Calculated properties

Q: What does r2SCAN give for tetragonal ScTiAu4 (P4/mmm)?
A: The elastic constant (C11) is 176 GPa, the elastic constant (C12) is 146 GPa, the elastic constant (C13) is 109 GPa, the elastic constant (C33) is 263 GPa, the elastic constant (C44) is 56.7 GPa and the elastic constant (C66) is 106 GPa.

Task: estimate the r2SCAN result for monoclinic Y6P2TeSe3 (C2/m).
Answer: elastic constant (C11) 168 GPa, elastic constant (C12) 29.5 GPa, elastic constant (C13) 35.0 GPa, elastic constant (C22) 143 GPa, elastic constant (C23) 65.2 GPa and elastic constant (C33) 132 GPa

Task: estimate the r2SCAN result for monoclinic V2Fe3Pt4 (C2/m).
Answer: elastic constant (C11) 343 GPa, elastic constant (C12) 161 GPa, elastic constant (C13) 117 GPa, elastic constant (C22) 281 GPa, elastic constant (C23) 164 GPa and elastic constant (C33) 323 GPa

Task: estimate the r2SCAN result for orthorhombic ScRuPtAl (Pmmm).
Answer: elastic constant (C44) 125 GPa, elastic constant (C55) 98.8 GPa and elastic constant (C66) 79.4 GPa